Simulation summary

At the DFT-HSE06 level, Mn on Ga's site next to Sc on Ga's site in wurtzite GaN (P63mc) (charge +1, spin 3/2, about Cs symmetry, nucleus: Ga with 4 N at 1.93 to 1.98 Å, 3.25 Å from the atom with the most spin, mean of 2 alike) (remark: the isotropic part lacks core polarization) shows a ⁶⁹Ga isotropic hyperfine coupling of 10.7 MHz and a ⁶⁹Ga anisotropic hyperfine parameter b (A∥ = a + 2b) of 0.63 MHz.